Computed values

AsINb (space group Cm, no. 8) by DFT (PBE) -> distance from niobium to the closest atom in its first coordination shell 2.464 Å, longest center-to-vertex distance in the Nb coordination polyhedron 3.160 Å
ordered YTa0.5Nb0.5O4 (space group C2, no. 5) by DFT (PBE) -> distance from niobium to the closest atom in its first coordination shell 1.846 Å, longest center-to-vertex distance in the Nb coordination polyhedron 1.936 Å
Ta2Nb2TiC5 (space group Cm) by DFT (PBE) -> distance from niobium to the closest atom in its first coordination shell 2.196 Å, longest center-to-vertex distance in the Nb coordination polyhedron 2.278 Å
niobium molybdenum arsenide (NbMoAs4) (space group Cm, no. 8) by r2SCAN meta-GGA -> distance from niobium to the closest atom in its first coordination shell 2.653 Å, longest center-to-vertex distance in the Nb coordination polyhedron 3.377 Å
ordered Ta0.25Nb0.75Se2 (space group P2/m, no. 10) by DFT (PBEsol) -> distance from niobium to the closest atom in its first coordination shell 2.546 Å, longest center-to-vertex distance in the Nb coordination polyhedron 2.604 Å
NbPt3S6Se2 (space group P2/m, no. 10) by PBE+D3(BJ) -> distance from niobium to the closest atom in its first coordination shell 2.452 Å, longest center-to-vertex distance in the Nb coordination polyhedron 2.486 Å
niobium tin platinum sulfide (NbSnPtS6) (space group Cm, no. 8) by PBE+D3(BJ) -> distance from niobium to the closest atom in its first coordination shell 2.344 Å, longest center-to-vertex distance in the Nb coordination polyhedron 2.645 Å
VNbO5 (space group Pm) by DFT (PBEsol) -> distance from niobium to the closest atom in its first coordination shell 1.877 Å, longest center-to-vertex distance in the Nb coordination polyhedron 2.103 Å